Relaxed structures from a DFT study of an O vacancy near the interface of amorphous Y2O3 on amorphous SiO2

They can include metastable forms and reference structures, such as a clean host or a free molecule. Learned potentials proposed many of the starting structures, and made any amorphous part.

A periodic cell (O129Si35Y40, charge +2), relaxed in r2SCAN:
204
Lattice="11 0 0 0 11 0 0 0 24.2653" pbc="T T T"
Si 1.294 5.832 0.17
Y 9.088 6.61 0.402
O 10.833 5.195 0.506
Y 7.292 9.521 0.479
O 10.374 2.226 0.559
Si 4.223 0.84 0.686
O 1.272 7.379 0.701
O 6.924 7.426 0.75
O 8.694 0.195 1.045
O 2.451 5.154 1.111
Y 5.059 6.547 1.191
O 5.517 0.117 1.308
O 5.494 4.438 1.317
O 9.148 8.512 1.39
O 3.831 8.333 1.629
O 7.958 3.013 1.732
O 3.257 1.584 1.788
O 0.775 0.042 1.936
Y 10.12 3.909 2.225
O 8.674 5.731 2.345
Y 3.753 3.706 2.372
O 6.901 9.546 2.647
Y 7.189 1.033 2.67
Y 2.037 7.053 2.806
Y 10.111 9.914 2.758
Y 7.613 7.594 3.133
Y 6.99 4.316 3.241
O 5.606 2.627 3.277
Y 4.717 9.634 3.34
O 5.906 6.256 3.404
Y 1.803 1.095 3.491
O 0.434 2.835 3.613
O 0.677 8.563 3.744
O 3.292 5.356 3.783
O 0.489 5.659 3.791
O 8.866 0.478 4.055
O 3.409 8.093 4.332
O 6.065 0.179 4.417
O 9.043 8.661 4.397
O 8.72 3.777 4.554
O 3.354 10.892 4.57
O 2.976 2.647 4.721
Y 10.38 7.075 4.977
Y 1.729 4.395 5.117
Y 4.975 1.841 5.211
Y 10.019 2.038 5.175
Y 4.573 6.55 5.226
O 6.392 8.149 5.335
O 0.667 0.362 5.359
Y 1.925 9.335 5.409
Y 7.586 10.051 5.358
O 5.936 3.753 6.017
O 8.898 6.374 6.536
O 0.855 7.549 6.477
O 0.608 3.068 6.572
Y 7.997 4.362 6.671
Y 2.146 1.447 6.799
O 3.287 5.253 6.784
O 8.888 2.334 7.078
O 4.208 8.019 7.212
O 6.605 10.674 7.305
O 4.233 1.751 7.366
O 2.271 10.261 7.442
Y 6.695 7.662 7.507
Y 4.75 3.9 7.881
Y 2.338 7.005 7.992
O 6.386 5.521 8.091
Y 4.487 10.109 8.079
O 8.567 8.622 8.32
Y 7.699 1.157 8.479
Y 9.956 6.753 8.47
Y 10.723 3.12 8.604
Y 0.387 10.369 8.603
O 0.84 5.309 8.7
O 9.024 4.597 8.764
O 1.521 1.581 8.906
O 0.486 8.285 9.145
O 9.848 0.947 9.242
O 5.862 8.658 9.331
O 6.467 2.765 9.401
Y 7.217 4.849 10.055
O 3.752 10.295 10.13
O 2.667 7.146 10.28
Y 7.735 9.055 10.3
O 3.672 4.23 10.396
O 8.498 6.852 10.423
O 7.605 0.24 10.554
Y 1.647 5.171 10.642
O 0.841 10.538 10.708
Y 2.476 0.928 10.821
O 0.176 3.442 10.925
O 5.447 6.172 10.954
Y 4.523 8.242 11.04
Y 1.087 8.447 11.264
Y 9.842 0.648 11.362
O 10.9 6.473 11.447
Y 6.249 1.743 11.512
Si 4.644 4.896 11.558
O 9.702 9.347 11.594
Si 9.323 6.385 11.743
O 5.825 3.854 11.912
O 8.704 4.887 11.955
O 8.307 2.301 12.173
O 6.343 9.092 12.332
O 4.194 1.205 12.437
O 0.805 1.503 12.455
Si 0.462 3.059 12.489
O 2.968 8.58 12.669
O 3.676 5.476 12.807
O 1.65 4.101 12.92
Si 8.71 3.617 13.009
O 8.901 7.305 13.032
Si 9.469 8.826 13.114
O 10.233 3.407 13.481
O 10.972 8.73 13.734
Si 6.82 9.8 13.709
O 8.477 9.932 13.747
O 6.222 0.363 13.751
Si 2.398 5.268 13.796
Si 4.569 0.645 13.907
O 1.375 6.547 13.899
O 7.774 4.018 14.225
Si 3.413 8.748 14.211
O 4.046 10.206 14.359
O 4.435 7.59 14.743
Si 0.856 7.827 14.793
O 4.087 1.635 15.082
O 6.786 6.341 15.107
O 6.538 8.982 15.077
O 2.128 8.702 15.195
O 2.658 4.864 15.321
Si 7.309 4.871 15.516
Si 5.856 7.586 15.557
O 0.056 4.32 15.947
O 6.068 4.069 16.139
O 0.014 7.533 16.115
O 1.946 2.64 16.368
Si 1.618 4.208 16.395
Si 3.32 1.819 16.51
O 8.569 4.908 16.546
O 9.335 2.368 16.788
Si 9.803 3.913 16.908
O 2.855 0.462 17.243
O 5.696 7.508 17.18
O 6.836 1.743 17.252
O 4.32 2.689 17.422
Si 5.875 3.068 17.381
Si 10.6 7.906 17.644
O 9.11 8.516 17.599
Si 8.361 1.59 17.835
O 1.729 4.959 17.831
O 4.155 9.395 17.929
O 8.905 0.091 18.049
O 6.785 9.688 18.05
Si 5.543 8.687 18.296
O 10.341 4.063 18.439
O 0.566 8.941 18.429
O 10.649 6.563 18.496
Si 8.332 9.644 18.455
Si 3.431 10.698 18.54
O 6.304 3.846 18.736
Si 0.432 5.194 18.812
O 4.482 0.706 19.241
O 8.362 2.298 19.294
O 2.394 10.196 19.676
Si 7.173 3.18 19.936
O 5.57 8.385 19.897
Si 1.144 9.203 19.927
O 8.467 9.26 20.042
O 0.891 5.23 20.347
Si 5.013 1.109 20.708
O 1.48 7.806 20.719
O 6.179 2.224 20.769
O 0.062 10.009 20.841
O 7.792 4.322 20.874
O 3.327 5.924 21.042
Si 1.76 6.271 21.23
O 8.407 6.866 21.302
O 5.65 10.762 21.299
Si 8.282 8.473 21.427
Si 5.443 9.151 21.353
O 3.782 1.741 21.54
O 5.907 6.031 21.594
Si 7.46 5.618 21.768
O 4.148 8.794 22.142
Si 4.436 5.712 22.201
O 6.871 8.805 22.188
Si 10.667 9.996 22.415
O 4.523 4.105 22.6
O 9.395 8.932 22.555
Si 3.71 2.698 22.844
O 1.394 6.046 22.792
O 10.165 0.429 23.035
O 7.784 5.242 23.31
O 0.963 9.737 23.295
O 7.959 1.814 23.394
O 2.275 2.687 23.483
O 4.104 6.561 23.514
Y 2.85 8.67 23.856
O 4.806 2.038 23.953
Y 6.765 3.402 24.104
Si 9.229 1.281 24.178
O 3.253 10.853 24.161
Y 1.194 0.911 24.262

A periodic cell (O129Si35Y40, charge +2), relaxed in HSE06:
204
Lattice="11 0 0 0 11 0 0 0 24.2653" pbc="T T T"
Y 1.176 0.908 0.004
Si 1.29 5.83 0.179
Y 9.06 6.603 0.41
O 10.818 5.221 0.527
Y 7.288 9.511 0.514
O 10.356 2.223 0.556
Si 4.204 0.863 0.703
O 1.302 7.378 0.697
O 6.923 7.423 0.752
O 8.666 0.198 1.048
O 2.427 5.133 1.123
Y 5.064 6.55 1.193
O 5.491 0.138 1.341
O 5.489 4.446 1.325
O 9.134 8.507 1.408
O 3.841 8.332 1.612
O 7.947 3.004 1.738
O 3.241 1.627 1.788
O 0.747 0.076 1.951
Y 10.091 3.894 2.205
O 8.653 5.714 2.333
Y 3.753 3.73 2.393
Y 7.19 1.039 2.691
O 6.872 9.523 2.659
Y 2.036 7.078 2.809
Y 10.108 9.918 2.768
Y 7.621 7.584 3.144
Y 6.987 4.315 3.243
O 5.61 2.632 3.278
Y 4.69 9.689 3.276
O 5.915 6.257 3.406
Y 1.784 1.141 3.483
O 0.406 2.869 3.612
O 0.69 8.607 3.734
O 3.291 5.397 3.777
O 0.512 5.718 3.833
O 8.856 0.471 4.074
O 3.43 8.145 4.31
O 6.054 0.177 4.417
O 9.04 8.663 4.396
O 8.694 3.75 4.548
O 3.347 10.938 4.514
O 2.98 2.689 4.683
Y 10.424 7.13 5.01
Y 1.732 4.422 5.11
Y 4.964 1.849 5.19
Y 10.015 2.048 5.175
Y 4.572 6.596 5.2
O 0.682 0.405 5.355
O 6.428 8.1 5.385
Y 1.947 9.389 5.384
Y 7.554 10.028 5.358
O 5.96 3.739 6.017
O 9.028 6.311 6.534
O 0.932 7.628 6.45
O 0.617 3.092 6.567
Y 8.022 4.369 6.669
Y 2.146 1.483 6.795
O 3.308 5.283 6.766
O 8.912 2.357 7.087
O 4.221 8.042 7.234
O 4.222 1.795 7.333
O 6.609 10.695 7.305
O 2.303 10.308 7.413
Y 6.622 7.66 7.555
Y 4.772 3.919 7.836
Y 2.337 7.016 7.974
O 6.404 5.512 8.091
Y 4.485 10.13 8.092
O 8.499 8.551 8.332
Y 7.717 1.165 8.472
Y 9.931 6.747 8.498
Y 10.723 3.136 8.591
Y 0.442 10.403 8.607
O 0.84 5.335 8.686
O 9.021 4.593 8.783
O 1.527 1.581 8.903
O 0.463 8.314 9.129
O 9.862 0.931 9.222
O 6.487 2.754 9.405
O 5.842 8.696 9.357
Y 7.215 4.844 10.058
O 3.721 10.3 10.121
O 2.652 7.162 10.261
Y 7.727 9.055 10.308
O 3.648 4.238 10.406
O 8.478 6.85 10.442
O 7.62 0.245 10.539
Y 1.643 5.188 10.623
O 0.843 10.544 10.713
Y 2.477 0.934 10.825
O 0.181 3.464 10.902
O 5.426 6.174 10.942
Y 4.507 8.241 11.035
Y 1.076 8.452 11.239
Y 9.849 0.643 11.339
O 10.892 6.486 11.429
Y 6.271 1.752 11.501
Si 4.634 4.896 11.551
O 9.692 9.355 11.605
Si 9.32 6.385 11.746
O 5.823 3.857 11.883
O 8.71 4.885 11.951
O 8.319 2.3 12.169
O 6.347 9.083 12.328
O 4.22 1.2 12.417
O 0.806 1.523 12.421
Si 0.461 3.077 12.461
O 2.96 8.545 12.657
O 3.684 5.463 12.818
O 1.643 4.121 12.892
Si 8.719 3.616 13.002
O 8.911 7.3 13.037
Si 9.469 8.821 13.121
O 10.242 3.409 13.464
O 6.23 0.348 13.749
O 10.971 8.725 13.734
Si 6.816 9.781 13.711
Si 2.398 5.263 13.792
O 8.469 9.908 13.766
Si 4.579 0.626 13.884
O 1.384 6.545 13.913
O 7.783 4.022 14.213
Si 3.413 8.727 14.193
O 4.062 10.178 14.301
O 4.427 7.574 14.748
Si 0.864 7.832 14.79
O 4.073 1.591 15.065
O 6.779 6.324 15.132
O 6.524 8.961 15.073
O 2.133 8.714 15.178
O 2.646 4.832 15.309
Si 7.316 4.854 15.515
Si 5.844 7.57 15.565
O 0.058 4.285 15.953
O 6.084 4.032 16.124
O 0.033 7.547 16.117
O 1.954 2.612 16.363
Si 1.619 4.176 16.391
Si 3.323 1.786 16.497
O 8.575 4.878 16.543
O 9.345 2.345 16.807
Si 9.808 3.889 16.916
O 2.855 0.438 17.242
O 5.678 7.5 17.186
O 6.85 1.721 17.259
O 4.335 2.654 17.395
Si 5.885 3.041 17.37
Si 10.617 7.9 17.646
O 9.13 8.509 17.605
O 1.736 4.924 17.827
Si 8.368 1.574 17.851
O 4.166 9.392 17.952
O 8.905 0.077 18.076
O 6.799 9.655 18.061
Si 5.547 8.672 18.311
O 10.346 4.054 18.443
O 0.572 8.925 18.449
O 10.671 6.546 18.477
Si 8.344 9.623 18.466
Si 3.427 10.69 18.547
O 6.301 3.829 18.72
Si 0.444 5.178 18.805
O 4.462 0.713 19.242
O 8.36 2.296 19.301
O 2.395 10.182 19.683
Si 7.166 3.178 19.928
O 5.572 8.374 19.912
Si 1.146 9.195 19.944
O 8.483 9.232 20.047
O 0.898 5.228 20.339
Si 5.011 1.106 20.701
O 1.472 7.803 20.746
O 6.172 2.223 20.757
O 7.773 4.326 20.862
O 0.074 10.013 20.854
O 3.318 5.929 21.058
Si 1.749 6.263 21.242
O 8.393 6.855 21.329
O 5.66 10.76 21.273
Si 8.293 8.463 21.436
Si 5.46 9.154 21.36
O 3.787 1.727 21.542
O 5.894 6.015 21.62
Si 7.447 5.605 21.778
Si 4.419 5.703 22.216
O 4.184 8.81 22.181
O 6.889 8.821 22.194
Si 10.67 9.991 22.424
O 4.492 4.097 22.605
O 9.416 8.912 22.552
Si 3.698 2.683 22.841
O 1.376 6.017 22.797
O 10.149 0.413 23.05
O 7.774 5.219 23.315
O 0.966 9.747 23.307
O 7.952 1.826 23.398
O 2.26 2.65 23.465
O 4.091 6.551 23.528
Y 2.858 8.678 23.86
O 4.796 2.036 23.955
Y 6.755 3.395 24.126
Si 9.212 1.278 24.18
O 3.234 10.855 24.208

A periodic cell (O129Si35Y40, charge +2), relaxed in HSE06:
204
Lattice="11 0 0 0 11 0 0 0 24.2653" pbc="T T T"
Y 1.157 0.886 0.008
Si 1.28 5.846 0.202
Y 9.063 6.619 0.375
O 10.322 2.198 0.507
O 10.807 5.217 0.507
Y 7.237 9.505 0.536
Si 4.192 0.854 0.685
O 1.27 7.386 0.744
O 6.909 7.411 0.757
O 8.627 0.188 1.02
O 2.4 5.131 1.143
Y 5.034 6.562 1.25
O 5.496 0.125 1.298
O 5.478 4.461 1.338
O 9.118 8.508 1.443
O 3.82 8.368 1.583
O 7.928 2.999 1.725
O 3.259 1.583 1.811
O 0.736 0.091 1.967
Y 10.042 3.825 2.098
O 8.653 5.684 2.268
Y 3.728 3.724 2.422
Y 7.166 1.07 2.665
O 6.811 9.487 2.696
Y 10.119 9.931 2.807
Y 2.005 7.123 2.875
Y 7.664 7.564 3.099
Y 6.976 4.337 3.241
Y 4.62 9.761 3.209
O 5.62 2.654 3.282
Y 1.756 1.156 3.536
O 5.948 6.293 3.454
O 0.363 2.905 3.569
O 3.314 5.458 3.769
O 0.697 8.674 3.863
O 8.831 0.498 4.045
O 0.573 5.87 4.093
O 3.441 8.2 4.261
O 5.998 0.211 4.364
O 8.995 8.677 4.414
O 3.002 2.757 4.546
O 8.652 3.814 4.587
O 3.343 10.982 4.588
Y 1.777 4.44 5.149
Y 4.91 1.866 5.189
Y 10.007 2.092 5.172
Y 4.562 6.685 5.248
Y 10.416 7.273 5.174
Y 7.482 10.07 5.285
O 0.663 0.455 5.379
Y 2.048 9.421 5.524
O 6.414 8.095 5.555
O 5.934 3.714 6.078
O 0.59 3.121 6.552
Y 7.975 4.357 6.684
O 8.902 6.436 6.694
O 0.707 7.965 6.724
O 3.294 5.343 6.783
Y 2.074 1.497 6.971
O 3.79 8.269 7.019
O 8.884 2.386 7.065
O 4.191 1.783 7.318
O 6.647 10.711 7.257
Y 7.061 7.609 7.526
O 2.121 10.422 7.598
Y 4.748 3.909 7.892
Y 2.282 7.05 8.034
Y 4.518 10.093 8.017
O 6.412 5.534 8.109
Y 7.741 1.163 8.436
O 8.87 8.774 8.427
Y 0.1 9.952 8.431
Y 10.73 3.133 8.602
Y 10.004 6.635 8.645
O 0.832 5.309 8.67
O 9.018 4.572 8.814
O 1.711 2.044 9.047
O 9.933 0.907 9.099
O 5.95 8.594 9.217
O 0.533 8.091 9.287
O 6.482 2.747 9.386
Y 7.213 4.823 10.079
O 3.862 10.244 10.063
O 2.726 7.11 10.273
Y 7.747 9.08 10.341
O 3.736 4.303 10.359
O 8.488 6.848 10.442
O 7.667 0.247 10.496
O 0.83 10.466 10.522
Y 1.687 5.105 10.601
Y 2.474 0.846 10.684
O 0.087 3.508 10.923
O 5.506 6.187 11.023
Y 4.561 8.229 10.972
Y 9.931 0.636 11.216
Y 1.129 8.429 11.301
O 10.902 6.445 11.424
Y 6.28 1.732 11.475
Si 4.673 4.908 11.568
O 9.715 9.371 11.608
Si 9.334 6.374 11.758
O 5.832 3.831 11.89
O 8.71 4.887 11.981
O 8.327 2.296 12.124
O 0.826 1.498 12.311
O 6.394 9.102 12.302
O 4.221 1.145 12.363
Si 0.451 3.047 12.434
O 3.033 8.525 12.631
O 3.686 5.427 12.819
O 1.644 4.084 12.873
Si 8.734 3.583 12.996
O 8.934 7.314 13.032
Si 9.493 8.835 13.121
O 10.251 3.335 13.477
O 6.237 0.345 13.733
O 0.006 8.72 13.715
Si 6.84 9.786 13.706
Si 4.577 0.603 13.841
Si 2.392 5.229 13.78
O 8.492 9.905 13.784
O 1.39 6.526 13.889
O 7.81 3.985 14.223
Si 3.459 8.699 14.176
O 4.095 10.153 14.298
O 4.459 7.542 14.74
Si 0.886 7.814 14.776
O 4.045 1.575 15.01
O 6.812 6.308 15.128
O 2.167 8.682 15.15
O 6.541 8.945 15.054
O 2.632 4.813 15.303
Si 7.332 4.83 15.51
Si 5.874 7.552 15.557
O 0.057 4.279 15.967
O 6.089 4.019 16.11
O 0.046 7.55 16.101
O 1.947 2.587 16.348
Si 1.619 4.152 16.394
Si 3.319 1.759 16.455
O 8.575 4.86 16.558
O 9.358 2.332 16.82
Si 9.811 3.878 16.932
O 2.867 0.408 17.206
O 6.858 1.704 17.24
O 5.698 7.492 17.178
O 4.337 2.623 17.348
Si 5.885 3.018 17.346
Si 10.627 7.891 17.633
O 9.134 8.489 17.601
Si 8.369 1.558 17.849
O 1.748 4.884 17.838
O 4.173 9.378 17.956
O 8.914 0.063 18.07
O 6.806 9.647 18.058
Si 5.557 8.66 18.307
O 0.571 8.925 18.437
O 10.348 4.046 18.461
O 10.701 6.535 18.456
Si 8.352 9.61 18.459
Si 3.428 10.683 18.528
O 6.282 3.8 18.706
Si 0.457 5.163 18.812
O 4.447 0.719 19.229
O 8.342 2.274 19.301
O 2.391 10.185 19.665
Si 7.145 3.16 19.919
O 5.583 8.36 19.908
Si 1.145 9.197 19.93
O 8.489 9.225 20.042
O 0.898 5.233 20.351
Si 4.987 1.101 20.695
O 1.475 7.809 20.735
O 6.151 2.214 20.758
O 7.747 4.317 20.846
O 0.073 10.008 20.846
O 3.312 5.935 21.081
Si 1.745 6.275 21.253
O 8.374 6.843 21.301
O 5.627 10.749 21.264
Si 8.287 8.449 21.425
Si 5.455 9.141 21.355
O 3.765 1.727 21.538
O 5.883 6.009 21.639
Si 7.436 5.595 21.767
Si 4.41 5.704 22.242
O 4.185 8.781 22.179
O 6.891 8.826 22.188
Si 10.658 9.97 22.411
O 9.425 8.867 22.539
O 4.471 4.093 22.616
Si 3.675 2.678 22.841
O 1.376 6.072 22.817
O 10.109 0.386 23.022
O 7.785 5.213 23.301
O 0.945 9.739 23.31
O 7.914 1.837 23.38
O 2.242 2.634 23.475
O 4.089 6.542 23.562
O 4.779 2.036 23.949
Y 2.842 8.66 23.85
Si 9.171 1.252 24.138
Y 6.721 3.414 24.117
O 3.221 10.847 24.189

A periodic cell (O129Si35Y40, charge +1, net moment 1 μB), relaxed in HSE06:
204
Lattice="11 0 0 0 11 0 0 0 24.2653" pbc="T T T"
Y 1.187 0.931 0.033
Si 1.219 5.892 0.168
Y 9.027 6.668 0.426
O 10.761 5.277 0.541
Y 7.27 9.627 0.496
O 10.381 2.262 0.582
Si 4.249 0.874 0.651
O 1.27 7.425 0.718
O 6.923 7.53 0.681
O 8.691 0.243 1.049
O 5.65 0.246 1.086
O 2.369 5.166 1.06
O 5.51 4.544 1.238
Y 5.097 6.647 1.159
O 9.111 8.56 1.446
O 7.922 3.046 1.73
O 3.809 8.338 1.726
O 3.27 1.562 1.779
O 0.764 0.058 1.945
Y 3.739 3.72 2.083
Y 10.059 3.952 2.299
O 8.61 5.809 2.351
Y 7.098 1.066 2.67
O 6.821 9.636 2.657
Y 2.04 7.016 2.829
Y 10.1 9.962 2.779
Y 7.6 7.695 3.126
O 5.53 2.662 3.153
Y 6.912 4.404 3.227
O 5.849 6.41 3.293
Y 1.84 1.057 3.494
O 0.446 2.819 3.602
Y 4.742 9.39 3.643
O 3.284 5.138 3.68
O 0.658 8.554 3.728
O 0.485 5.686 3.826
O 8.837 0.501 3.988
O 8.795 3.833 4.412
O 8.999 8.725 4.435
O 5.998 0.339 4.507
O 3.315 7.881 4.485
O 3.246 10.688 4.454
O 2.933 2.479 4.974
Y 10.367 7.138 4.965
Y 9.939 2.031 5.138
Y 1.67 4.304 5.059
Y 5.072 2.169 5.217
Y 4.55 6.183 5.186
O 0.622 0.339 5.334
O 6.271 8.322 5.251
O 5.993 4.286 5.413
Y 1.864 9.312 5.399
Y 7.546 10.183 5.355
Y 7.92 4.439 6.541
O 8.985 6.363 6.478
O 0.485 2.974 6.59
O 2.951 5.408 6.551
O 0.639 7.775 6.623
O 8.272 2.171 6.651
Y 2.112 1.389 6.783
O 4.349 1.448 7.294
O 4.238 8.079 7.37
O 6.66 10.406 7.425
Y 6.486 7.841 7.462
O 2.155 10.291 7.49
O 6.582 5.724 8.026
Y 2.335 6.99 7.952
Y 4.375 10.125 8.219
Y 7.673 1.124 8.399
Y 9.988 6.741 8.389
O 9.004 8.887 8.424
Y 0.051 9.975 8.356
O 9.053 4.467 8.63
Y 10.892 3.254 8.66
Y 4.273 2.978 8.816
O 0.849 5.325 8.754
O 9.929 1.111 8.963
O 2.181 2.166 8.978
O 0.599 8.129 9.192
O 6.431 2.752 9.436
O 5.938 8.674 9.452
Y 7.251 4.896 9.887
O 3.454 9.913 10.242
O 8.615 6.843 10.334
O 2.777 7.055 10.276
Y 7.845 9.075 10.315
O 0.759 10.624 10.372
O 7.75 0.255 10.505
O 3.671 4.197 10.626
Y 1.67 5.237 10.717
Y 2.544 0.826 10.82
O 0.216 3.431 10.941
Y 9.93 0.729 11.124
O 5.542 6.043 11.072
Y 4.608 8.109 11.097
Y 1.301 8.592 11.132
O 0.003 6.546 11.49
Y 6.301 1.668 11.557
O 9.789 9.466 11.609
Si 4.718 4.817 11.741
Si 9.418 6.413 11.688
O 8.803 4.91 11.891
O 8.379 2.327 12.097
O 5.8 3.699 12.092
O 4.233 1.002 12.436
O 0.897 1.467 12.392
O 6.438 9.082 12.356
Si 0.537 3.019 12.486
O 3.059 8.451 12.738
Si 8.792 3.632 12.935
O 1.702 4.08 12.941
O 8.943 7.365 12.93
O 3.756 5.45 12.959
Si 9.558 8.865 13.09
O 10.295 3.358 13.456
O 0.049 8.715 13.72
O 6.272 0.304 13.808
Si 6.899 9.748 13.754
O 8.543 9.882 13.821
Si 4.609 0.529 13.924
Si 2.433 5.22 13.87
O 1.4 6.478 13.996
O 7.886 4.068 14.167
Si 3.47 8.654 14.276
O 4.122 10.101 14.429
Si 0.884 7.808 14.798
O 4.478 7.516 14.862
O 4.066 1.556 15.042
O 6.586 8.927 15.113
O 6.832 6.304 15.181
O 2.167 8.648 15.234
O 2.682 4.776 15.383
Si 7.369 4.821 15.488
Si 5.911 7.548 15.634
O 6.14 3.954 16.046
O 0.079 4.256 15.991
O 10.993 7.579 16.103
O 1.953 2.561 16.398
Si 1.635 4.129 16.442
Si 3.337 1.75 16.48
O 8.59 4.846 16.559
O 9.367 2.325 16.849
Si 9.822 3.87 16.945
O 2.886 0.393 17.216
O 6.868 1.687 17.267
Si 5.91 3.013 17.325
O 5.756 7.498 17.26
O 4.358 2.63 17.356
Si 10.591 7.913 17.635
O 9.087 8.488 17.626
Si 8.377 1.565 17.885
O 1.746 4.874 17.878
O 4.175 9.366 17.997
O 8.932 0.076 18.11
O 6.795 9.701 18.105
O 10.702 6.552 18.449
Si 5.572 8.683 18.363
O 0.51 8.971 18.439
O 10.336 4.059 18.478
Si 8.345 9.631 18.49
Si 3.425 10.677 18.549
O 6.308 3.837 18.66
Si 0.443 5.179 18.823
O 4.425 0.728 19.254
O 8.331 2.303 19.328
O 2.365 10.195 19.664
Si 7.13 3.212 19.912
Si 1.094 9.242 19.93
O 5.593 8.409 19.965
O 8.497 9.254 20.067
O 0.872 5.254 20.36
Si 4.966 1.147 20.709
O 6.109 2.283 20.738
O 1.389 7.846 20.723
O 7.707 4.385 20.835
O 0.056 10.083 20.853
O 3.274 6.048 21.048
Si 1.697 6.327 21.245
O 8.357 6.896 21.342
O 5.635 10.815 21.29
Si 5.461 9.206 21.404
Si 8.295 8.503 21.463
O 3.741 1.761 21.554
O 5.855 6.078 21.656
Si 7.405 5.647 21.788
Si 4.36 5.781 22.215
O 4.196 8.85 22.233
O 6.904 8.905 22.219
Si 10.684 10.03 22.432
O 4.383 4.17 22.537
O 9.437 8.94 22.56
Si 3.637 2.754 22.828
O 1.302 6.087 22.79
O 10.181 0.448 23.07
O 7.762 5.245 23.309
O 0.988 9.768 23.294
O 8.006 1.863 23.367
O 2.214 2.71 23.484
O 4.015 6.606 23.535
Y 2.854 8.718 23.931
O 4.73 2.175 23.972
Y 6.798 3.404 24.133
O 3.267 10.893 24.142
Si 9.241 1.325 24.198
